{"formula": "Sr3Sb5", "sg": "P-1, #2", "xc": "r²SCAN+rVV10", "theoretical bandgap energy [eV]": 0.00}
{"formula": "Hg2Rb3Cl7", "sg": "I4/mmm, #139", "xc": "r²SCAN+rVV10", "theoretical bandgap energy [eV]": 0.93}
{"formula": "CoNi2Se6", "sg": "C2/m, #12", "xc": "r²SCAN+rVV10", "theoretical bandgap energy [eV]": 0.00}
{"formula": "NaSF5", "sg": "Pnma", "xc": "HSE06 hybrid DFT", "theoretical bandgap energy [eV]": 7.05}
{"formula": "C11H21NO4", "sg": "P21", "xc": "HSE06 hybrid DFT", "theoretical bandgap energy [eV]": 6.67}
{"formula": "(C10H10N2I)(PF6)", "sg": "C2/m, #12", "xc": "r²SCAN+rVV10", "theoretical bandgap energy [eV]": 3.80}
{"formula": "Fe4YAs2", "sg": "P4_2/mnm, #136", "xc": "r2SCAN meta-GGA", "theoretical bandgap energy [eV]": 0.00}
{"formula": "Sn(CH3)2(SCN)2", "sg": "Pmmn, #59", "xc": "HSE06 hybrid DFT", "theoretical bandgap energy [eV]": 4.94}
{"formula": "Ga2MgH2F6", "sg": "P-3m1, #164", "xc": "r²SCAN+rVV10", "theoretical bandgap energy [eV]": 6.58}
{"formula": "CsK2LiBr4", "sg": "Cmcm", "xc": "HSE06 hybrid DFT", "theoretical bandgap energy [eV]": 5.59}
{"formula": "ZnCdMg2O4", "sg": "I-42m, #121", "xc": "HSE06 hybrid DFT", "theoretical bandgap energy [eV]": 2.99}
{"formula": "Ga2Sr3As4", "sg": "C2/c, #15", "xc": "HSE06 hybrid DFT", "theoretical bandgap energy [eV]": 1.35}